Computed values

| crystal | space group | case | functional | remark | ¹⁷⁷Hf Fermi contact hyperfine interaction [MHz] | axial part (A∥ − A_iso)/2 of the ¹⁷⁷Hf hyperfine tensor [MHz] |
|---|---|---|---|---|---|---|
| HfO2 | Pca21 | C on O's site next to Zr on Hf's site, charge -1, spin 1/2, on the O site with 4 Hf at a mean 2.18 Å, about C1 symmetry, nucleus: Hf with 7 O at 2.04 to 2.25 Å, 4.22 Å from the atom with the most spin | DD-PBE0 on HSE06 geometries | this charge is never the stable one; the electron may be partly the host's own; the isotropic part lacks core polarization | 9.91 | 0.60 |
| zircon-type hafnium orthosilicate | - | oxygen monovacancy paired with titanium incorporated on the hafnium sublattice, charge -2, spin 1, about Cs symmetry, nucleus: Hf with 7 O at 2.07 to 2.27 Å, 3.28 Å from the atom with the most spin | DD-PBE0 on HSE06 geometries | hardly checked against measurements for such a metal; the isotropic part lacks core polarization | 6.94 | 1.41 |
| HZO | No. 7 | hydrogen interstitial paired with lanthanum incorporated on the zirconium sublattice, polar orthorhombic phase, Hf and Zr in alternate (001) planes, charge +1, spin 1/2, about C1 symmetry, nucleus: Hf with 7 O at 2.02 to 2.34 Å, 2.08 Å from the atom with the most spin | PBEsol on HSE06 geometries | a lower, rearranged state exists; the isotropic part lacks core polarization | -16.3 | -0.73 |